First-principles data

At the r²SCAN on HSE06 geometries level, a pair made of Zn substituting for Al and Zn substituting for Al in wurtzite AlN (charge +1, spin 3/2, about Cs symmetry, nucleus: Zn with 4 N at 1.93 to 2.17 Å, part of the defect, 2.17 Å from the atom with the most spin, mean of 2 alike) shows a zinc-67 nuclear quadrupole coupling constant (NQCC) of 36.8 MHz and a Voronoi spin population of the atom of 0.106 electrons. According to DD-PBE0 on HSE06 geometries, a pair made of Ga substituting for Si and an O interstitial defect in 4H-SiC (4H polytype, charge 0, spin 1/2, on the quasi-cubic site of Si, about Cs symmetry, nucleus: Si with 1 O at 1.65 Å and 3 C at 1.84 to 1.85 Å, 2.63 Å from the atom with the most spin) has a Voronoi spin population of the atom of 0.015 electrons. According to DD-PBE0 on HSE06 geometries, a pair made of Ti substituting for Hf and Y substituting for Hf in HfZrO$_4$ in Pc (polar orthorhombic phase, Hf and Zr in alternate (001) planes, charge 0, spin 1/2, about C1 symmetry, nucleus: Zr with 7 O at 2.03 to 2.25 Å, 3.18 Å from the atom with the most spin) (remark: a lower, rearranged state exists) has a Voronoi spin population of the atom of -0.005 electrons. According to r²SCAN with a full core hole, the O atom (of those within 4 Å) whose 1s level changes most at an O vacancy (charge +2) in amorphous In-Ga-Zn oxide (In:Ga:Zn = 2:1:2) (remark: such values missed their lab check; a learned potential made the glass; some sites include a lasting rearrangement of the glass) has an O K-edge XAS onset energy averaged over 31 sites (at a cross section of 0.25 Mb, broadened by 1 eV, aligned to the experimental ZnO peak) of 531.70 eV, a photon energy at which the O K-edge absorption cross-section rises to 0.25 Mb (lowest of 31 sites, 1 eV broadening, calibrated on the experimental ZnO peak) of 530.20 eV, a maximum O K-edge absorption onset over 31 sites (cross-section threshold 0.25 Mb, 1 eV broadening, calibrated to the measured ZnO peak) of 532.44 eV, a variability (1 SD) of the O K-edge absorption threshold across 31 sites of 0.49 eV, a mean O K-edge leading-edge position at 0.25 Mb for the 3 sites with 2 In and 1 Ga in the first coordination shell (1 eV broadening, calibrated to the experimental ZnO peak position) of 531.50 eV and a photon energy at which the O K-edge absorption cross-section rises to 0.25 Mb (mean of the 5 sites where the absorber is bonded to 2 In, 1 Ga and 1 Zn, 1 eV broadening, calibrated on the experimental ZnO peak) of 531.96 eV.